Formula; Case; Method; Remark; Vertical level above valence band of 4H-SiC (charge +2 to +1) [eV]; Relaxation energy after the vertical transition (charge +2 to +1) [eV]; Mass-weighted displacement ΔQ between the charge states (+2/+1) [amu^½ Å]
carbon interstitial (C_i) in the vicinity of the SiO₂–4H-SiC(112̄0) interface; 0.9 Å into the amorphous SiO2 from interface 1, bonded to 1 C + 2 Si at charge +2, bonded to 1 C + 2 Si at charge -2; HSE06; "one site in one model; its depth differs with its charge; this method missed its lab check; includes rebonding"; 1.69; 1.54; 3.2